First-principles data

According to rev-vdW-DF2, CH3NC* → CH3* + CN* on the Mo/N-terminated β-Mo2N(001) surface has a N-C separation at the saddle point for the dissociating bond of 1.95 angstrom, a ν‡ (magnitude of the imaginary frequency, fixed slab) of 567 cm⁻¹, a total net Bader charge of the adsorbed species in the TS geometry of -1.18 e and a ΔZPE‡ (forward) of -0.13 eV.